Calculated properties

Within ωB97M-V/C-PCM//B3LYP-D4, the aqueous cleavage of the Si-O bond of Si(OH)2-O in the ring Si(OH)2O(SiH2O) (a cluster model of strained SiO2) by acid hydrolysis with H3O⁺ (3 further explicit waters, etchant at 1 mol/L, associative path) (remark: this method missed its lab check; probably too high, as the hydronium must stay beside the bond) is found to have a ΔG_PC relative to isolated reactants (T = 25 °C) of -60.2 kJ/mol.
Within LC-ωPBE-D3(BJ)/SMD//B3LYP-D4, the Ge-O hydrolysis step in acidic wet etching of GeO2 (modeled by the Ge(OH)3-OGe(OH)3 cluster) with aqueous H3O⁺ (3 further explicit waters, etchant at 1 mol/L, associative path) (remark: this method missed its lab check; probably too high, as the hydronium must stay beside the bond) is found to have a ΔG_PC relative to isolated reactants (T = 25 °C) of 38.2 kJ/mol.